First-principles data

| Crystal | Symmetry | Case | Method | Remark | Result |
|---|---|---|---|---|---|
| MgLa2YN | P4/mmm | neutral Mg vacancy, 30-atom cell | PBEsol | - | density of states within about 0.4 eV of the Fermi level 0.911 states/eV per atom |
| In7GaSe5S3 | P3m1 | - | GW (G0W0 from r2SCAN) | - | computed widest gap near the Fermi level 1.328 eV; computed gap between filled and empty levels 1.328 eV |
| Sn2Pb3S4Se(110) | I4mm, no. 107 | film thickness 11.7 Å | BEEF-vdW | - | computed band gap 0.8 eV |
| Zn2CdMg2S5(100) | I-4m2, no. 119 | film thickness 5.9 Å | N12 | doubtful: it includes the strain energy of another functional's geometry | surface energy 0.5 J/m2 |
| Zr4GeC2As | P-6m2, no. 187 | - | PET-OMat-S (machine-learned potential) | - | volume 17 Å³/atom |
| BiSbSe2Te | P2_1/m, no. 11 | isolated sheet, 1 ML | HISS+SOC | - | electron affinity 5.1 eV |
| TiNbCN | P4mm | neutral Nb vacancy (next to 1 C and 5 N), 32-atom cell | OFR2 | - | density of states within about 0.4 eV of the Fermi level 0.360 states/eV per atom |
| orthorhombic gadolinium fluoride(100) | - | film thickness 9.8 Å | N12 | doubtful: it includes the strain energy of another functional's geometry | surface energy 0.9 J/m2 |
| NiFe2W(100) | I-4m2, no. 119 | film thickness 3.6 Å | HSEsol | - | density of states within about 0.2 eV of the Fermi level 0.377 states/eV per atom; spin polarisation near the Fermi level -22.40 %; largest spin moment on one atom 3.354 μB |
| Bi2MnS4 | I4_1/amd, no. 141 | manganese-site chromium, 1 out of 4 | LDA | - | net spin moment of the cell 1 μB; largest spin moment on one atom 4.348 μB |
| ZnMgCd2Y4As4O4 | I-42m, no. 121 | - | MS-PBEl | - | electron effective mass 1.09 m_e |
| Pt5Ge(110) | C2/m, no. 12 | film thickness 4.5 Å | HSE06 | - | density of states within about 0.2 eV of the Fermi level 0.711 states/eV per atom |